Task: estimate the rev-vdW-DF2 result for SiH₂I₂ on Co/Si-terminated CoSi(100) in the presence of preadsorbed iodine (5.1 × 10¹⁴ atoms/cm²) (1.17 nm² surface supercell) (remark: this method missed its lab check on clean surfaces; it may split as it lands; the search may have missed a lower arrangement of the layer).
Answer: adsorption energy, with more negative values meaning stronger binding -0.38 eV

Task: estimate the rev-vdW-DF2//r2SCAN+rVV10 result for CO adsorbed at the bare (100) facet of NiO (undissociated, 0.73 molecules/nm²) (remark: not checked against measurements; no Hubbard U).
Answer: Ead (negative values indicate attraction to the surface) -1.00 eV

Task: estimate the RPBE-D3//r2SCAN+rVV10 result for O₂ on β-Si₃N₄(0001) with 6.0 H atoms bonded to surface Si and 6.0 NH groups per nm² (undissociated, 0.67 molecules/nm²) (remark: not checked against measurements; at best metastable, as a reacted form is lower in r2SCAN+rVV10; a bond of the surface opens).
Answer: Ead (negative values indicate attraction to the surface) -1.49 eV

Task: estimate the r2SCAN+rVV10 result for aniline adsorbed on GaAs(100)-(2×2), ending in As-S pairs (undissociated, 0.78 molecules/nm²) (remark: not checked against measurements).
Answer: Ead (negative values indicate attraction to the surface) -0.67 eV

Q: What does optB88-vdW//rev-vdW-DF2 give for Si3H8 adsorbed on Si-terminated IrSi(011) (axes b < a < c) precovered with 2.5 CH2CHCH2 per nm² (1.57 nm² cell) (remark: the same calculation in rev-vdW-DF2 missed its lab check on clean surfaces; it may split as it lands)?
A: The adsorption energy, with more negative values meaning stronger binding is -0.59 eV.

Task: estimate the optB88-vdW//rev-vdW-DF2 result for adsorbed Zn(C₂H₅)₂ on Ru(0001) with preadsorbed Cl at 5.9 atoms/nm² (1.02 nm² surface supercell) (remark: the same calculation in rev-vdW-DF2 missed its lab check on clean surfaces; an adsorbed state may be short-lived; only a state on top of the layer, and a chemisorbed one may have been missed).
Answer: adsorption energy, with more negative values meaning stronger binding -0.66 eV

Task: estimate the r2SCAN+rVV10 result for NO on the fluorinated anatase TiO₂(101) surface, terminal F 5.2 nm⁻², bridging F 5.2 nm⁻² (undissociated, 0.86 molecules/nm²) (remark: not checked against measurements; the gap nearly closes, so it's sensitive to the cell and method).
Answer: Ead (negative values indicate attraction to the surface) -0.40 eV

Task: estimate the r2SCAN+rVV10//rev-vdW-DF2 result for adsorbed N₂O on Mo(110) with preadsorbed CO at 10.7 per nm² (1.12 nm² surface supercell) (remark: the same calculation in rev-vdW-DF2 missed its lab check on clean surfaces; an adsorbed state may be short-lived).
Answer: adsorption energy, with more negative values meaning stronger binding -1.64 eV

Q: What does rev-vdW-DF2 give for Al(N(CH3)2)3 adsorbed on Al-terminated θ-CuAl2(001) precovered with 21.9 Cu per nm² (1.83 nm² cell) (remark: this method missed its lab check on clean surfaces; the surface itself rearranges; the layer has a lower arrangement that the search missed; the layer is metastable)?
A: The adsorption energy, with more negative values meaning stronger binding is -2.98 eV and the weakening of adsorption relative to the clean surface (positive if weaker) is -0.29 eV.

Q: What does optB88-vdW//rev-vdW-DF2 give for AlH₃(N(CH₃)₃) on Al/Ni-terminated NiAl(110) with 3.2 PF₃ nm⁻² preadsorbed (0.94 nm² surface supercell) (remark: the same calculation in rev-vdW-DF2 missed its lab check on clean surfaces)?
A: The adsorption energy, with more negative values meaning stronger binding is -2.05 eV and the weakening of adsorption relative to the clean surface (positive if weaker) is -0.22 eV.

Task: estimate the r2SCAN+rVV10 result for acetic acid adsorbed on bare amorphous HfO2 (undissociated, 0.84 molecules/nm²) (remark: not checked against measurements; one small patch, and a learned potential made the glass; at best metastable, as a reacted form is lower in r2SCAN+rVV10).
Answer: Ead (negative values indicate attraction to the surface) -1.99 eV

Q: What does r2SCAN+rVV10//rev-vdW-DF2 give for ScCp2Cl adsorbed on Al/Sc-terminated Al3Sc(111) precovered with 2.5 (Cp) per nm² (2.03 nm² surface supercell) (remark: the same calculation in rev-vdW-DF2 missed its lab check on clean surfaces; an adsorbed state may be short-lived)?
A: The adsorption energy, with more negative values meaning stronger binding is -0.99 eV and the weakening of adsorption relative to the clean surface (positive if weaker) is 0.42 eV.